We ran GGA-PBEsol on Pb2SrS3 (space group P-3m1) and found that its elastic tensor component C33 is 86.72 GPa, its elastic tensor component C44 is 47.47 GPa, its Poisson's ratio (Voigt–Reuss–Hill average) is 0.267, its polycrystalline longitudinal elastic wave velocity vl is 3.987 km/s, its transverse wave speed cT in a polycrystalline solid is 2.249 km/s and its Debye characteristic temperature from elastic data is 251.1 K.
We ran GGA-PBEsol on Cu2ZnSiSSe3 (space group Cm) and found that its hole effective mass mh* harmonically averaged over directions is 0.268 mₑ, its polycrystalline shear modulus in the Voigt-Reuss-Hill approximation is 31.82 GPa, its E_VRH is 84.04 GPa, its Poisson's ratio (Voigt–Reuss–Hill average) is 0.320 and its polycrystalline longitudinal elastic wave velocity vl is 4.854 km/s.
When SnSi3CGe3 (space group Amm2) is calculated with PET-OMAD-S (machine-learned potential), the E_form is 0.4 eV atom⁻¹.
We ran HSE on Ca4N2ClI (space group R-3m) (biaxial ε∥ = -2.4%, (11-20) plane) and found that its cell parameter a is 3.674 Å, its lattice parameter c is 40.67 Å, its density ρ is 3.610 g/cc, its mean NN distance is 2.567 Å, its shortest Cl–neighbor distance in the first coordination shell is 2.903 Å and its longest Cl bond length in the first coordination shell is 2.941 Å.
We ran HSE on Zr2MgAl (space group Pmmm) and found that its theoretical bandgap is 0.0 eV.
We ran HSE on KNa2Au3SbP (space group R3m) and found that its theoretical minimum vertical band gap is 1.050 eV.
When zinc peroxide (space group Pa-3) ((110)-plane biaxial strain: +1%, cell clamped out of plane) is calculated with GGA-PBEsol, the low-frequency dielectric constant is 11.
When InGa3Sb4 (space group P3m1) is calculated with GGA-PBEsol, the cell volume per atom is 30 A^3/atom.
We ran rVV10 on Mg2Cl3Br (space group Pmm2) (remark: doubtful) and found that its hole effective mass mh* harmonically averaged over directions is 1.791 mₑ.
We ran MS2 on CuTiF6 (space group Fm-3m) (remark: doubtful: it includes the strain energy of another functional's geometry) and found that its E_form is -2.6 eV atom⁻¹.
We ran revTPSS on YNiSi (space group P4/nmm) (remark: doubtful: it includes the strain energy of another functional's geometry) and found that its E_form is -0.9 eV atom⁻¹.
When LiCdP (space group R-3m) is calculated with GGA-PBEsol, the E_form is -0.4 eV atom⁻¹.